Computed values

crystal	symmetry	method	remark	top optical phonon [cm-1]
Cs2NaInI6	P4/mmm	PET-OMAD-S (machine-learned potential)	without LO-TO splitting	187
magnesium cadmium zinc oxide (MgCdZn2O4)	Pm	PBEsol	without LO-TO splitting	546
lanthanum yttrium aluminum oxide (LaYAl2O6)	P-3m1	PBE	without LO-TO splitting	856
indium gallium germanide (InGaGe)	P6_3/mmc	PBEsol	without LO-TO splitting	211